{"formula": "SiO2 film on a relaxed Si0.25Ge0.75(001) substrate", "case": "Si atom (bonded to 4 O at 1.59 to 1.61 Å; 5.8 Å into the amorphous SiO2 from the interface) in a stack", "xc": "r²SCAN ΔSCF on HSE06 geometries", "remark": "atoms' shifts narrowly missed their lab check; one small model of the interface; the alloy is an ordered stand-in; the frozen core made Si's shifts 12% too large in test molecules; includes this model's interface dipole", "Si 2p chemical shift from the average binding energy in the bulk-like region of the Si0.25Ge0.75 [eV]": 4.09}
{"formula": "the reaction SiClF3* → SiClF2* + F* on Si-terminated TaSi2(10-12)", "xc": "harmonic transition-state theory on optB88-vdW//rev-vdW-DF2", "remark": "the same calculation in rev-vdW-DF2 missed its lab check on barriers; the saddle is mainly another motion than the bond's breaking", "lg(k_fwd/s⁻¹) at 200 °C": 5.5, "lg(k_fwd/s⁻¹) at 300 °C": 6.6, "lg(k_fwd/s⁻¹) at 400 °C": 7.3, "log10 of the reverse rate constant in s⁻¹ at 300 °C, per site at unit coverages": 4.1, "base-10 logarithm of the reactive sticking coefficient at 300 °C": -6.2}
{"formula": "AlN (amorphous)", "case": "reaction Al-N + H2O → Al-OH + H-N of one molecule with one Al-N bond, at one 2.04 Å bond picked for a low transition state, with the attacked Al bonded to 4 N, and the leaving N to 4 Al at angles of 87°, 114° and 116° to the bond", "xc": "transition-state theory on r²SCAN+rVV10", "remark": "not checked against measurements; a learned potential made the glass; the search is unsure in glasses with a metal; no tunnelling or back reaction", "log₁₀ k (k in s⁻¹, from the reactant complex, 400 °C)": 12.2, "lg r at 400 °C (reaction frequency r per bond in s⁻¹, gas uptake equilibrated at 1 bar)": 2.6, "log₁₀ k (k in s⁻¹, from the reactant complex, 900 °C)": 12.6, "lg r at 900 °C (reaction frequency r per bond in s⁻¹, gas uptake equilibrated at 1 bar)": 3.5}
{"formula": "amorphous InGaZnO4 (cooled at 3 K/ps)", "case": "O atom (of a hydroxyl; neighbours In at 2.08 Å (which has 6 O), In at 2.16 Å (5 O); H at 0.981 Å; 0.98 Å from the defect) at interstitial H (charge -1; as a hydroxyl; nearest metals Ga at 2.4 Å, Ga at 2.4 Å, In at 2.6 Å, In at 2.7 Å and In at 2.9 Å)", "xc": "LAK ΔSCF on r²SCAN geometries", "remark": "a learned potential made the glass; metals trap two of the electrons, and in HSE06 such forms are almost never as stable as charge +1; without the cell's charged background, about 0.2 eV higher per unit of positive charge", "O 1s binding energy relative to the average for oxygen in the defect-free film [eV]": 1.00}
{"formula": "reaction Al(MeCp)I* → AlI* + (MeCp)* on Al/Sc-terminated Al3Sc(111)", "xc": "harmonic transition-state theory on r²SCAN+rVV10//rev-vdW-DF2", "remark": "the same calculation in rev-vdW-DF2 missed its lab check on barriers; an adsorbate has partly split", "lg(k_fwd/s⁻¹) at 200 °C": 9.7, "lg(k_fwd/s⁻¹) at 300 °C": 10.1, "lg(k_fwd/s⁻¹) at 400 °C": 10.4}
{"formula": "HF2⁻-induced rupture of the Si–C bond of SiF3-CH(SiH3)2 (a molecular model of SiC or SiCO) in aqueous media", "case": "3 further explicit waters, etchant at 1 mol/L, associative path", "xc": "ωB97M-V/C-PCM//B3LYP-D4", "remark": "this method missed its lab check; the change with temperature is unreliable", "log10 k (Eyring, per bond, k in s⁻¹, 80 °C, 1 M etchant)": -4.0}
{"formula": "non-crystalline In–Ga–Zn oxide with [In]:[Ga]:[Zn] = 1:3:2", "case": "O atom (of a hydroxyl; neighbours Ga at 1.95 Å (which has 3 O), In at 2.15 Å (6 O); H at 0.988 Å; 0.99 Å from the defect) at interstitial H (charge -1; as a hydroxyl; nearest metals Ga at 2.4 Å, In at 2.7 Å, In at 2.8 Å, Ga at 3.1 Å and Zn at 3.4 Å)", "xc": "r2SCAN", "remark": "not checked against measurements; a learned potential made the glass; metals trap two of the electrons, and in HSE06 such forms are almost never as stable as charge +1; without the cell's charged background, about 0.2 eV higher per unit of positive charge; with the core hole its sign may differ", "initial-state O 1s core-level shift (CLS) from the mean O binding energy in the defect-free film [eV]": 0.30, "ΔE_B(O 1s, initial state) with respect to the same site in the defect-free cell [eV]": 0.75}
{"formula": "fragmentation of surface-bound Ti(N(CH3)2) into adsorbed atomic titanium and adsorbed N(CH3)2 on the aluminum-terminated Al3Ti(110) facet", "xc": "RPBE//rev-vdW-DF2", "remark": "the program warned about an electronic state", "E_a from the adsorbed reactant [eV]": 0.87}